{"formula": "AuSbSSe", "sg": "#38", "case": "external pressure of 1 GPa", "xc": "PW91", "D(E) averaged from about 0.2 eV below to about 0.2 eV above EF [states/eV per atom]": 0.237, "mean Fermi velocity ⟨vF⟩ [10⁵ m/s]": 8.071}